Computed values

r2SCAN+rVV10 gives an unsupported 5-cation-layer HfO₂ (111) slab cleaved from the centrosymmetric orthorhombic Pbcn phase (indexed on a 4.9 × 5.7 × 5.2 Å cell, at +3% biaxial strain, bare) (remark: not checked against measurements) a cation sublattice layer spacing L1–L2 (L1 at the surface, both faces averaged) of 2.954 Å and a cation sublattice layer spacing L2–L3 (L1 at the surface, both faces averaged) of 2.959 Å.